crystal	space group	system	theory	result	experimental value
V2O5	Pnma	-	r²SCAN+rVV10	density ρ 3.49 g/cm3; decomposition energy (negative if stable) 26 meV/atom; cohesive energy per atom 5.93 eV atom⁻¹	V2O5 (Pmmn): density = 3.357 g/cm³; V2O5 (orthorhombic, Pmmn): cohesive energy = 3802 kJ/mol (atomization energy at 0 K)
BaTaNbO6 (barium tantalum niobium oxide)	P-1	-	r2SCAN	density ρ 6.74 g/cm3; decomposition energy (negative if stable) 1 meV/atom; cohesive energy per atom 6.92 eV atom⁻¹	-
LiYCu2P2 (lithium yttrium copper phosphide)	P-3m1	-	PBEsol	density ρ 5.45 g/cm3; density of states at the Fermi energy 0.08 per eV per atom	-
Ba2CaMoO6	Fm-3m	-	r²SCAN+rVV10	density ρ 5.76 g/cm3; cohesive energy per atom 5.99 eV atom⁻¹	-
MgHf2OsIr2 intermetallic	P4/mmm	-	r2SCAN	density ρ 16.07 g/cm3; cohesive energy per atom 6.97 eV atom⁻¹; density of states at the Fermi energy 0.161 per eV per atom	-
CsKAu intermetallic	C2/m	-	r2SCAN	density ρ 3.80 g/cm3; cohesive energy per atom 1.89 eV atom⁻¹	-
VMnCo3Sn intermetallic	P-3m1	-	r2SCAN	density ρ 8.64 g/cm3; decomposition energy (negative if stable) 21 meV/atom; cohesive energy per atom 4.36 eV atom⁻¹; density of states at the Fermi energy 0.42 per eV per atom	-
PbCdHf2O6 (lead cadmium hafnium oxide)	R3	-	r2SCAN	density ρ 9.59 g/cm3; decomposition energy (negative if stable) 45 meV/atom; cohesive energy per atom 6.10 eV atom⁻¹	-
ordered K0.7Na0.3Cl	Cmmm	-	PBEsol	density ρ 2.05 g/cm3	K0.7Na0.3Cl (alloy, Fm-3m): density = 2.0217 g/cm³ (X-ray density from lattice constant)
Ag2HgGeF8	P2	-	r²SCAN+D4	density ρ 5.95 g/cm3	-
SrB2O3F2	P321	-	r2SCAN	density ρ 4.19 g/cm3; cohesive energy per atom 6.22 eV atom⁻¹	-
LuYAg2S4 (lutetium yttrium silver sulfide)	Imm2	-	r²SCAN+rVV10	density ρ 5.96 g/cm3; decomposition energy (negative if stable) 20 meV/atom; cohesive energy per atom 4.97 eV atom⁻¹	-
YRu intermetallic	Pm-3m	-	r²SCAN+rVV10	density ρ 8.19 g/cm3; cohesive energy per atom 5.80 eV atom⁻¹; density of states at the Fermi energy 0.591 per eV per atom	-
IrI4F2	C2/m	no spin	rev-vdW-DF2	density ρ 6.59 g/cm3; density of states at the Fermi energy 0.517 per eV per atom	-
WOSCl6	C2	-	r2SCAN	density ρ 3.07 g/cm3; decomposition energy (negative if stable) 44 meV/atom; cohesive energy per atom 3.37 eV atom⁻¹	-
ordered Na0.5Li2.5As	P4/nmm	-	r2SCAN	density ρ 2.81 g/cm3; cohesive energy per atom 2.58 eV atom⁻¹	-